orthorhombic Sr2AgAuAsPO8 (Amm2, No. 38) by r2SCAN+D3(BJ) -> volume per atom 14 Å^3/atom
Li2CaMgBr4Cl2 (P1) by M11 -> calculated smallest direct gap 10.68 eV
orthorhombic Al3BP4 (Pmm2, No. 25) by r2SCAN -> crystallographic density Dx 2.466 g/cm3, average nearest-neighbor distance 2.187 angstrom, unit-cell parameter a 3.675 angstrom, b lattice parameter 7.443 angstrom, lattice parameter c 5.308 angstrom, average distance from the Al site to its 4 nearest neighbors 2.352 angstrom
rhombohedral Zr2VFe3 (R-3m, No. 166), at 12 GPa by r2SCAN (remark: doubtful) -> unit-cell parameter a 4.964 angstrom, lattice parameter c 11.92 angstrom, crystallographic density Dx 7.854 g/cm3, average nearest-neighbor distance 2.590 angstrom, d_min(Fe–first shell) 2.449 angstrom, distance from Fe to its farthest first-shell neighbor 2.891 angstrom
hexagonal Hf2Sn (P6_3/mmc, No. 194) by WC -> volume per atom 21 Å^3/atom
Na3AgF3Br (Pm-3m) by HSE06 -> CBM effective mass 0.48 m_0
monoclinic YInI4 (C2/m, No. 12) by r2SCAN+rVV10 -> calculated smallest direct gap 1.320 eV
cubic MnPdNi4 (F-43m, No. 216) by PBEsol -> density of states within about 0.2 eV of the Fermi energy 1.248 states/eV per atom, isotropic shear modulus μ (Hill approximation) 92.50 GPa, VRH Young's modulus 239.0 GPa, elastic constant C11 299.1 GPa, elastic constant C12 137.6 GPa, elastic constant C44 101.3 GPa
cubic MnRhCoSi (F-43m, No. 216) by HISS -> bulk elastic modulus 173 GPa
rhombohedral InGa5BP7 (R3m, No. 160), same cell size and shape as InGa5BAs7 by PBEsol (remark: without LO-TO splitting) -> ω_max(Γ) 645 1/cm
beta-magnesium silver antimonide by PBEsol -> density of states within about 0.2 eV of the Fermi energy 0.140 states/eV per atom
LaSc2In2N5 (C2/m) by r2SCAN -> average distance from the La site to its 6 nearest neighbors 2.499 angstrom